Calculated properties

formula & space group & system & functional & remark & result & experiment \\
\hline
Ti$_3$GeSi$_5$ & I4mm & - & DFT-r2SCAN & - & formation energy per atom -0.28 eV/atom & - \\
YScCu$_2$O$_2$Se$_2$ & P4mm & - & HSE12s & - & theoretical E$_g$ 2.38 eV & - \\
InMoN$_2$ & R$\bar{3}$m & - & MACE-MPA-0 (machine-learned potential) & - & volume per atom 12.2 Å3/atom & - \\
BaLaFeSnO$_6$ & Pc & - & r²SCAN+rVV10 & not the ground state & maximum local spin moment 4.039 μ_B & - \\
Cd$_2$InSbO$_6$ & R3 & uniaxial [0001] strain of +2.25% & DFT-PBEsol & doubtful: two programs disagree under PBEsol & hole effective mass (harmonic mean over directions) 1.986 m_e & - \\
Mg$_2$CdHgTe$_4$ & I$\bar{4}$ & -3% isotropic strain within the (001) plane & DFT-HSE06 & - & theoretical E$_g$ 1.91 eV & - \\
TiNbPd8 & P4/m & - & DFT-r2SCAN & - & volume per atom 15.1 Å3/atom & - \\
BiPO4 & Cmcm & - & DFT (LDA) & doubtful: it includes the strain energy of another functional's geometry & formation energy per atom -2.14 eV/atom & BiPO4 (monoclinic, P21/c): formation enthalpy = -1173 kJ/mol \\
La$_3$YAu$_4$Sn$_4$ & C2/m & - & DFT-HSE06 & - & volume per atom 26.0 Å3/atom & - \\
Co$_3$Pt$_2$Ni & P3m1 & using the Ru$_3$Pt$_2$Ni cell parameters & DFT (LDA) & - & electronic density of states near the Fermi level (within about 0.2 eV) 1.195 states/eV per atom; spin polarization near the Fermi level -67.85 %; maximum local spin moment 1.912 μ_B & - \\
GaBN2 & P3m1 & -2% biaxial strain in the (0001) plane & SCAN & - & theoretical E$_g$ 3.38 eV & - \\
BaSrZrTaO$_6$ & P4/nmm & shear strain of +2.25% between the [001] and [110] directions & DFT-r2SCAN & doubtful: the cell may not be fully relaxed & d$_{min}$(Ba–first shell) 2.902 Å & - \\
Pd$_3$Al & Fm$\bar{3}$m & - & SCAN+rVV10 & - & formation energy per atom -0.64 eV/atom & - \\
Ga$_5$H$_9$ & I4mm & - & r²SCAN+D3(BJ) & doubtful: two programs disagree under rev-vdW-DF2 & volume per atom 16.0 Å3/atom & - \\
Pd3InSn2 & P-6m2 & at 1 GPa & DFT-HSE06 & - & electronic density of states near the Fermi level (within about 0.2 eV) 0.298 states/eV per atom & - \\
Hf$_2$ZrVN$_4$ & Pmmm & - & DFT-PBEsol & - & formation energy per atom -1.66 eV/atom & - \\